Calculated properties

cubic Mg₂Sn; r2SCAN; bulk modulus B 47 GPa [experiment: bulk modulus 41 GPa]